Mg2ZnO3 (P-3m1), -1.6% biaxial strain in the (0001) plane by GW (G0W0 from PBE) → calculated smallest direct gap 5.297 eV
orthorhombic BaAg2ZrTe4 (Cmm2) by B3LYP → calculated smallest direct gap 2.687 eV
monoclinic SnSSe (Cm), biaxially strained by -1% in the (001) plane by r²SCAN+D3(BJ) → calculated smallest direct gap 1.079 eV
trigonal InAlAsSb (P3m1), +1.5% biaxial (10-10) strain at constant perpendicular cell length by DFT-HSE06 (remark: doubtful: the step to a band edge, which was taken from another method's bands, may not hold here) → calculated smallest direct gap 0.486 eV
trigonal Sn2GeSeTe2 (P-3m1), biaxially strained by -0.5% in the (10-10) plane by DFT-HSE06 → calculated smallest direct gap 0.241 eV
orthorhombic SrPbTi2O6 (Pmm2), biaxially strained by +0.8% in the (100) plane by WC → calculated smallest direct gap 2.180 eV
WZ gallium monoarsenide by rev-vdW-DF2 → calculated smallest direct gap 0.238 eV; vs experimental value: GaAs (F-43m): band gap = 1.43 eV (bulk)
tetragonal SnCdO2 (P4/nmm) by r²SCAN+D3(BJ) → calculated smallest direct gap 1.450 eV
BO2N, 2D form, uniaxially strained in-plane by +0.5%, normal to a shortest lattice vector by PBE0@PBE → calculated smallest direct gap 3.213 eV
rutile titanium(IV) oxide (P42/mnm), ε = +2% along [001], all other strain components zero by GW (G0W0 from PBE) → calculated smallest direct gap 3.119 eV; vs experimental value: unstrained TiO2 (rutile, P42/mnm): smallest direct gap = 3.2 eV
ideal beta-cristobalite germanium(IV) oxide, under 1.5 GPa by WC → calculated smallest direct gap 2.574 eV; vs experimental value: GeO2 (rutile, P42/mnm) at ambient pressure: optical gap = 5.35 eV (direct-allowed transition)
3C-SiC (F-43m), +2.4% uniaxial strain along [001], other dimensions held by GLLB-SC → calculated smallest direct gap 5.516 eV; vs experimental value: unstrained SiC (3C, F-43m): smallest direct gap = 6.0 eV (298 K)
cubic Sr2ZrGeO6 (Fm-3m) by DFT-PBEsol → calculated smallest direct gap 4.272 eV
cubic strontium titanium trioxide (Pm-3m), biaxially strained by -0.75% in the (001) plane by DFT-PBEsol → calculated smallest direct gap 2.167 eV; vs experimental value: unstrained SrTiO3 (cubic perovskite, Pm-3m): smallest direct gap = 3.75 eV
tetragonal Hf2ZrTiSe8 (I-4) by PBE0 (remark: doubtful: the step to a band edge, which was taken from another method's bands, may not hold here) → calculated smallest direct gap 1.646 eV
zinc-blende CdSe (F-43m) by PBE0 → calculated smallest direct gap 2.112 eV; vs experimental value: band gap = 1.7 eV (sphalerite, 300 K, direct)
Bi2Te2Se, 2D form, at the lattice parameters of Bi2Te2S by GLLB-SC → calculated smallest direct gap 2.228 eV
Pb2SnTiO6 (P4/mmm), at 2 GPa by DFT-PBE → calculated smallest direct gap 1.824 eV
orthorhombic NbW2ReS8 (Pmm2) by HSEsol → calculated smallest direct gap 1.809 eV
monoclinic MgPbGe2N4 (Cm), under 8 GPa by PBE0@PBE → calculated smallest direct gap 3.018 eV
trigonal CaMg2As2 (P-3m1) by GW (G0W0 from PBE) → calculated smallest direct gap 2.327 eV
tetragonal Sn2ZrTiO6 (P4mm) by GW (G0W0 from PBE) → calculated smallest direct gap 2.984 eV
KLaTi2O6 (P4/mmm), +1.2% shear strain between [100] and [001] by TPSS → calculated smallest direct gap 2.138 eV
rhombohedral ScInN2 (R-3m), biaxially strained by -0.8% in the (0001) plane by DFT-PBE → calculated smallest direct gap 2.672 eV